Q: What does r2SCAN+rVV10 shifted to the HSE06 gap give for NaZn2GaCl6 (No. 15)?
A: The static refractive index n(0) is 1.79, the optical permittivity ε_opt is 3.22, the refractive index at 589 nm is 1.84, the static electronic birefringence is 0.036, the Δn(589 nm) is 0.040 and the V-number is 26.

Q: What does r2SCAN+U shifted to the HSE06 gap give for CoGa2TeO8 (No. 65)?
A: The static refractive index n(0) is 2.29, the optical permittivity ε_opt is 5.27, the refractive index at 589 nm is 2.49, the static electronic birefringence is 0.362, the Δn(589 nm) is 0.586 and the E_onset (direct absorption, α = 1/μm) is 2.59 eV.

Q: What does r2SCAN+U shifted to the HSE06 gap give for Li2Fe(AsO4)(CO3) (No. 11)?
A: The static refractive index n(0) is 1.73, the optical permittivity ε_opt is 2.99, the refractive index at 589 nm is 1.77, the static electronic birefringence is 0.112, the Δn(589 nm) is 0.124 and the V-number is 27.

Task: estimate the r2SCAN+rVV10 shifted to the HSE06 gap result for C2H5N3S2 (No. 4).
Answer: static refractive index n(0) 1.97, optical permittivity ε_opt 3.89, refractive index at 589 nm 2.06, static electronic birefringence 0.446, Δn(589 nm) 0.547 and V-number 13

Task: estimate the r2SCAN shifted to the HSE06 gap result for Cs2ZrO3 (No. 63).
Answer: static refractive index n(0) 1.82, optical permittivity ε_opt 3.33, refractive index at 589 nm 1.85, static electronic birefringence 0.055, Δn(589 nm) 0.057 and V-number 41

Task: estimate the r2SCAN shifted to the HSE06 gap result for Sr6TiO8 (No. 225).
Answer: static refractive index n(0) 1.87, optical permittivity ε_opt 3.49, refractive index at 589 nm 1.91, V-number 27, E_onset (direct absorption, α = 1/μm) 4.78 eV and calculated onset–gap separation (E_onset − E_gap) 0.04 eV

Q: What does r2SCAN shifted to the HSE06 gap + SOC give for La3BiTe6 (No. 36)?
A: The static refractive index n(0) is 3.30, the optical permittivity ε_opt is 10.9, the refractive index at 589 nm is 3.54, the static electronic birefringence is 0.399, the Δn(589 nm) is 0.091 and the E_onset (direct absorption, α = 1/μm) is 1.09 eV.

Task: estimate the r2SCAN shifted to the HSE06 gap result for AgAuF7 (No. 62).
Answer: static refractive index n(0) 1.96, optical permittivity ε_opt 3.83, refractive index at 589 nm 2.18, static electronic birefringence 0.414, Δn(589 nm) 0.768 and V-number 2.8

Task: estimate the r2SCAN+rVV10 shifted to the HSE06 gap result for AgAlGeSe4 (No. 82).
Answer: static refractive index n(0) 2.64, optical permittivity ε_opt 6.98, refractive index at 589 nm 2.92, static electronic birefringence 0.025, Δn(589 nm) 0.040 and E_onset (direct absorption, α = 1/μm) 2.54 eV

Task: estimate the r2SCAN shifted to the HSE06 gap result for Cs2Sb4O11 (No. 12).
Answer: static refractive index n(0) 1.80, optical permittivity ε_opt 3.24, refractive index at 589 nm 1.83, static electronic birefringence 0.021, Δn(589 nm) 0.022 and V-number 38

Task: estimate the r2SCAN shifted to the HSE06 gap result for delta-TaON.
Answer: static refractive index n(0) 2.49, optical permittivity ε_opt 6.19, refractive index at 589 nm 2.62, static electronic birefringence 0.012, Δn(589 nm) 0.027 and V-number 14

Task: estimate the r2SCAN+rVV10 shifted to the HSE06 gap result for C22H40N4 (No. 2).
Answer: static refractive index n(0) 1.74, optical permittivity ε_opt 3.03, refractive index at 589 nm 1.84, static electronic birefringence 0.387, Δn(589 nm) 0.586 and E_onset (direct absorption, α = 1/μm) 2.74 eV